crystal	system	theory	remark	result
inward diffusion of O at the Ru(10-10) surface	1.4 O atoms/nm², from its most stable site on the surface to that up to 2.15 Å deep	RPBE + harmonic transition-state theory on rescaled rev-vdW-DF2 geometries and vibrations	-	log₁₀ k (T = 200 °C, k in s⁻¹) -27.9; log₁₀ k (T = 300 °C, k in s⁻¹) -20.9; log₁₀ k (T = 400 °C, k in s⁻¹) -15.9
gallium zinc oxide (amorphous, 2 Ga per 1 Zn)	O atom (bonded to 2 Ga and 1 Zn at 1.82 to 1.96 Å), defect-free, quenched sample 2	HSE06 on r2SCAN geometries	such values missed their lab check; a learned potential made the glass	C_Q (e²qQ/h) of ¹⁷O 5.30 MHz